First-principles data

triclinic H1 Na1 O7 P2 Zn1 (P1̄) by MACE-MPA-0 (machine-learned potential) → formation enthalpy -2.14 eV per atom
MnFe2PdB2 (Cmm2) by PET-OMat-S (machine-learned potential) → atomic volume 9.9 Å^3/atom
hexagonal magnesium sulphide (P6₃mc) by MACE-MPA-0 (machine-learned potential) → formation enthalpy -1.42 eV per atom; vs measured: MgS (Fm-3m): formation enthalpy -84.39 kcal/mol (298 K)
rhombohedral Al2 As3 In3 P2 (R3m) by PBE+D3(BJ) → atomic volume 25.4 Å^3/atom